First-principles data

PBEsol on r2SCAN geometries run on Cu3Pd (Pm-3m), APB on (111), R = 1/2[1-10] (remark: the same calculation in r2SCAN missed its lab check) finished: fault energy per unit area = 25.9 mJ/m²
PBEsol on r2SCAN geometries run on CdTe (F-43m), APB on (110), after lateral rigid-body translation from the ideal structure, 2% in-plane biaxial tensile strain (remark: not checked against measurements) finished: fault energy per unit area = 846 mJ/m²
LDA on r2SCAN geometries run on Sc (P6_3/mmc), coherent (10-11) twin boundary (remark: not checked against measurements) finished: fault energy per unit area = 78.6 mJ/m²
PBEsol on r2SCAN geometries run on GaN (P63mc), prismatic stacking fault on (11-20), with a shift of 1/2[1-101] (remark: not checked against measurements) finished: fault energy per unit area = 964 mJ/m²
r2SCAN run on Hf (P6_3/mmc), intrinsic I1 fault on the (0001) plane, biaxially compressed by 2% in the plane (remark: not checked against measurements) finished: fault energy per unit area = 193 mJ/m²
HSE06 on r2SCAN geometries run on InSb (F-43m), hexagonal stacking band of 4 layers on (111), two-interface total (remark: not checked against measurements; the cell has little or no gap) finished: fault energy per unit area = 64.3 mJ/m²
HSE06 on r2SCAN geometries run on (111)-plane intrinsic stacking fault in a random Zn0.833Mg0.167Se solid solution with the zinc blende structure, unsegregated (remark: the same calculation in r2SCAN missed its lab check) finished: fault energy = 6.5 mJ/m²
PBEsol on r2SCAN geometries run on ZnO (P6_3mc), (10-10) IDB*, 2×10²⁰ e⁻/cm³ in the conduction band (remark: not checked against measurements) finished: fault energy per unit area = 164 mJ/m²
HSE06 on r2SCAN geometries run on SiC (P6_3mc), single Shockley fault with Zhdanov notation (2,4) on (0001), 6H polytype, Zhdanov notation read towards the Si face finished: fault energy per unit area = 2.0 mJ/m²
LDA on r2SCAN geometries run on Mg (P6_3/mmc), intrinsic I1 fault on the (0001) plane (remark: not checked against measurements) finished: fault energy per unit area = 18.7 mJ/m²
RPBE on r2SCAN geometries run on intrinsic fault in the (111) stacking of a random fcc Cu0.917Au0.083 alloy, unsegregated (remark: the same calculation in r2SCAN missed its lab check) finished: fault energy = 37.3 mJ/m²
LDA on r2SCAN geometries run on GaAs (F-43m), APB on (110), offset in-plane from the ideal structure, free-hole density nh = 10×10²⁰/cm³ (remark: not checked against measurements) finished: fault energy per unit area = 369 mJ/m²
PBEsol on r2SCAN geometries run on TiAl (P4/mmm), SISF on (111), R = 1/6[11-2] (remark: the same calculation in r2SCAN missed its lab check) finished: fault energy per unit area = 164 mJ/m²
r2SCAN run on CdS (P6_3mc), intrinsic I1 fault on the (0001) plane (remark: not checked against measurements) finished: fault energy per unit area = 6.0 mJ/m², unrelaxed fault energy = 6.1 mJ/m²
LDA on r2SCAN geometries run on W (Im-3m), coherent (112) twin boundary (remark: not checked against measurements) finished: fault energy per unit area = 731 mJ/m²
LDA on r2SCAN geometries run on Cd (P63/mmc), extrinsic stacking fault on (0001) (remark: not checked against measurements) finished: fault energy per unit area = 116 mJ/m²
RPBE on r2SCAN geometries run on Be (P6_3/mmc), I2-type BSF on (0001) (remark: not checked against measurements) finished: fault energy per unit area = 508 mJ/m²
PBEsol on r2SCAN geometries run on IrAl (Pm-3m), APB on (110), 1/2[1-11] shift, after a sideways translation away from the ideal geometry (remark: the same calculation in r2SCAN missed its lab check) finished: fault energy per unit area = 525 mJ/m²
r2SCAN run on AlN (P63mc), I1 stacking fault on (0001), with 2×10²⁰ free holes per cm³ (remark: not checked against measurements) finished: fault energy per unit area = 105 mJ/m²
RPBE on r2SCAN geometries run on Al (Fm-3m), intrinsic stacking fault on (111), under 3% tensile strain along the plane's normal, counting the work against that constant stress (remark: not checked against measurements) finished: fault energy per unit area = 94.8 mJ/m²
PBEsol on r2SCAN geometries run on Pd (Fm-3m), intrinsic SF on (111), biaxially compressed by 2% in the plane (remark: not checked against measurements) finished: fault energy per unit area = 140 mJ/m²
HSE06 on r2SCAN geometries run on ZnS (P6_3mc), I2-type BSF on (0001) finished: fault energy per unit area = -6.6 mJ/m²
r2SCAN run on WSi2 (I4/mmm), stacking fault on (110), with a shift of 1/4[1-11] (remark: this method missed its lab check) finished: fault energy per unit area = 518 mJ/m²
LDA on r2SCAN geometries run on BN (F-43m), antiphase boundary on (110), after sliding sideways from the ideal structure, under 3% compressive strain along the plane's normal, counting the work against that constant stress (remark: not checked against measurements) finished: fault energy per unit area = 6171 mJ/m²
PBEsol on r2SCAN geometries run on CdSe (F-43m), extrinsic SF on (111) (remark: not checked against measurements) finished: fault energy per unit area = 3.2 mJ/m²
LDA on r2SCAN geometries run on GaP (F-43m), intrinsic SF on (111), biaxially stretched by 2% in the plane (remark: not checked against measurements) finished: fault energy per unit area = 59.2 mJ/m²
PBEsol on r2SCAN geometries run on BeO (P6_3mc), (10-10) IDB*, biaxially compressed by 2% in the plane (remark: not checked against measurements) finished: fault energy per unit area = 293 mJ/m²
HSE06 on r2SCAN geometries run on I2 stacking fault on (0001) in a random wurtzite Zn0.917Mg0.083O alloy, unsegregated (remark: the same calculation in r2SCAN missed its lab check) finished: fault energy = 90.0 mJ/m²
LDA on r2SCAN geometries run on AlSb (F-43m), APB on (110), free-hole density of 10×10²⁰ /cm³ (remark: not checked against measurements) finished: fault energy per unit area = 353 mJ/m²
LDA on r2SCAN geometries run on Ge (Fd-3m), twin lamella three spacings thick on (111), both faces together (remark: not checked against measurements) finished: fault energy per unit area = 64.2 mJ/m²
r2SCAN with an RPA correction run on AlAs (F-43m), coherent (111) twin boundary, ortho-twin (remark: not checked against measurements) finished: fault energy per unit area = 12.8 mJ/m²
r2SCAN run on (111)-plane intrinsic stacking fault in a random CdTe0.833Se0.167 solid solution with the zinc blende structure, unsegregated (remark: this method missed its lab check) finished: fault energy = 7.6 mJ/m²